Calculated properties

Compound & Symmetry & System & Theory & Remark & Result \\
\hline
beta-trisilicon tetranitride & P6$_{3}$/m, #176 & C$_\text{i}$, spin magnetic moments of 1 and 0 μB in charge states -3 and -4, respectively, metastable in charge state -3 & HSE & one charge is never the lowest (negative U); the same atoms are lower as another defect; an unsure charge correction; such values missed their lab check & emission width at 0 K (hole capture at charge -4) 0.69 eV \\
gas-phase negative ion formation via e⁻ + Nb(O)H → NbH + O⁻ & - & - & r²SCAN-D4//ωB97X-D3(BJ) & not checked against measurements & thermochemical threshold energy at 0 K 6.11 eV \\